1. ordered Hf0.5Zr0.5O2 (No. 7), Zr-site Al (Al_Zr), polar orthorhombic phase, Hf and Zr in alternate (001) planes, charge 0, spin 1/2, about C1 symmetry, nucleus: Zr with 7 O at 2.00 to 2.47 Å, 2.47 Å from the atom with the most spin: PBEsol on HSE06 geometries (remark: a lower, rearranged state exists) quadrupole coupling eQVzz/h of ⁹¹Zr -34.9 MHz, net spin on the atom (in its Voronoi cell) -0.007 electrons
2. monoclinic zirconium(IV) oxide, O vacancy (V_O), charge +1, spin 1/2, on the O site with 3 Zr at a mean 2.09 Å, about C1 symmetry, nucleus: Zr with 6 O at 2.05 to 2.17 Å, 4.15 Å from the atom with the most spin: PBEsol on HSE06 geometries (remark: not checked against measurements) quadrupole coupling eQVzz/h of ⁹¹Zr -61.6 MHz
3. ZrSiO4 (zirconium(IV) silicate) (No. 141), O-site N (N_O), charge 0, spin 1/2, about Cs symmetry, nucleus: Zr with 7 O at 2.13 to 2.33 Å and 1 N at 2.28 Å, 2.28 Å from the atom with the most spin: PBEsol on HSE06 geometries quadrupole coupling eQVzz/h of ⁹¹Zr -22.3 MHz, net spin on the atom (in its Voronoi cell) -0.012 electrons